Computed values

Compound  Space group  System  Method  Distance from the V atom to its nearest neighbour, Te (charge 0) [Å]  Displacement of the V atom from the lattice site (charge 0) [Å]
CdMg₃Te₄  P4̄3m  substitutional vanadium on the cadmium site, an ordered alloy  r2SCAN+rVV10  2.76  0.16